Calculated properties

Q: What does DFT-HSE06 give for Y2Hg2In (P4/mbm)?
A: The density of states within about 0.2 eV of the Fermi level is 0.462 states/eV per atom.

Task: estimate the DFT (LDA) result for SrCuSeF (P4/nmm) (+1.5% biaxial strain in the (001) plane) (remark: doubtful).
Answer: hole mass (harmonic mean over directions) 0.591 m_e

Q: What does DFT-HSE06 give for Cd₆Cu (R3̄) (on the lattice of Ag6Cu)?
A: The density of states within about 0.2 eV of the Fermi level is 0.265 states/eV per atom.

Task: estimate the DFT-r2SCAN result for 9R-BaRuO3 (R-3m) (+0.75% uniaxial strain along [1-100]).
Answer: mean transverse strain -0.204 %

Task: estimate the MACE-MPA-0 (machine-learned potential) result for SrS3 (P-421m).
Answer: bulk modulus 31 GPa

Q: What does DFT-r2SCAN give for Mg₂SnTe₃ (P3̄m1)?
A: The formation energy is -0.7 eV per atom.

Task: estimate the DFT-PBEsol result for Sn₃SiO₈ (C222).
Answer: lowest optical phonon at the zone centre (negative if imaginary) 82.23 cm⁻¹, mean electronic relative permittivity 4.044 and long-wavelength refractive index (mean over directions) 2.011

Task: estimate the DFT-r2SCAN result for anti-CdI2-type Ti2O (P-3m1) (-1% uniaxial strain along [1-100]).
Answer: computed band gap 0.0 eV

Q: What does MS-PBEl give for ZrPd (P4/nmm) (on the lattice of NbPd)?
A: The density of states within about 0.2 eV of the Fermi level is 0.776 states/eV per atom.

Task: estimate the MS0 result for RuIr2Co (Pmmm) (spins parallel).
Answer: density of states within about 0.4 eV of the Fermi level 0.814 states/eV per atom, spin polarisation near the Fermi level 0.52 % and largest spin moment on one atom 1.749 μB

Task: estimate the DFT-r2SCAN result for Hf4CN3 (Cmmm) (remark: doubtful).
Answer: formation energy -1.8 eV per atom

Task: estimate the HSE12s result for Cu₂SnTe₃ (Imm2) (at 1 GPa).
Answer: volume 29 Å³ per atom

Q: What does SCAN+rVV10 give for Fe₂Mn₃Pt₂Ni (Pmm2)?
A: The density of states within about 0.2 eV of the Fermi level is 0.795 states/eV per atom, the spin polarisation near the Fermi level is 22.32 % and the largest spin moment on one atom is 3.332 μB.

Task: estimate the DFT-HSE06 result for Ca4Zn2N2AsP (Pm) (on the lattice of Sr4Zn2N2AsP).
Answer: computed smallest direct gap 1.279 eV

Q: What does SCAN give for 1T-TaS2 (P-3m1)?
A: The density of states within about 0.2 eV of the Fermi level is 0.507 states/eV per atom and the mean Fermi velocity is 5.310 10⁵ m/s.

Q: What does DFT-r2SCAN give for Ti2N2Se (P-3m1)?
A: The volume is 13 Å³ per atom.

Q: What does DFT-PBEsol give for Cd₄Mg₃S₆Se (R3m)?
A: The volume is 24 Å³ per atom.

Task: estimate the DFT-PBEsol result for Pb₄Zn₄Se₇Te (P3m1) (remark: doubtful: the gap is so narrow that the bands may be crossed or inverted).
Answer: computed smallest direct gap 0.578 eV

Task: estimate the DFT-r2SCAN result for BeCu₂GeS₄ (I4̄) (-1% biaxial strain in the (001) plane).
Answer: volume 17 Å³ per atom

Task: estimate the r²SCAN+rVV10 result for Ti4MoWSe2Te10 (Cm) (-3% uniaxial strain along [010]).
Answer: density of states within about 0.4 eV of the Fermi level 0.683 states/eV per atom, energy relative to the unstrained cell 6.113 meV/atom and uniaxial stress, positive in tension -2.535 GPa

Q: What does DFT-PBEsol give for D022 Pd₃In (-1% biaxial strain in the (001) plane)?
A: The density of states within about 0.2 eV of the Fermi level is 0.483 states/eV per atom, the mean Fermi velocity is 5.574 10⁵ m/s, the energy relative to the unstrained cell is 1.394 meV/atom and the mean in-plane stress, positive in tension is -1.270 GPa.

Task: estimate the DFT-HSE06 result for Mg₃BN₃ (P4/mmm) (+0.75% biaxial strain in the (100) plane).
Answer: lowest optical phonon at the zone centre (negative if imaginary) 151.3 cm⁻¹

Task: estimate the DFT-PBEsol result for Li2LaYS4 (I-4m2).
Answer: volume 22 Å³ per atom

Q: What does DFT-PBEsol give for ScMgAg₂Au₃ (C2)?
A: The formation energy is -0.4 eV per atom.

Q: What does DFT-r2SCAN give for TiCr₅Al₂ (P4̄m2)?
A: The density of states within about 0.2 eV of the Fermi level is 0.698 states/eV per atom.

Task: estimate the PBE0@PBE result for Ga₂AlP₃ (Cm) (Cm order with 44% unlike pairs).
Answer: computed smallest direct gap 2.943 eV

Task: estimate the revTPSS result for LaAlWO₆ (P312).
Answer: computed smallest direct gap 3.214 eV

Q: What does DFT (LDA) give for FeV₂InN (P4/mmm) (on the lattice of FeCo2InN)?
A: The computed band gap is 0.0 eV.

Q: What does PET-OMat-S (machine-learned potential) give for CaScSb₂ (I4/mmm) (+2.4% biaxial strain in the (001) plane)?
A: The energy relative to the unstrained cell is 8.442 meV/atom and the mean in-plane stress, positive in tension is 1.875 GPa.

Task: estimate the GW (G₀W₀@r²SCAN) result for Ag₂ZnAl₂S₅ (Cm).
Answer: computed smallest direct gap 2.510 eV

Q: What does DFT-r2SCAN give for SrLi₂Pd (Cmcm) (on the lattice of SrMg2Pd)?
A: The computed band gap is 0.0 eV.

Q: What does r²SCAN-L give for PtNi4Zn (Cmmm) (no spin) (remark: doubtful: it includes the strain energy of another functional's geometry)?
A: The energy relative to the ferromagnetic start is 32.20 meV per Ni atom.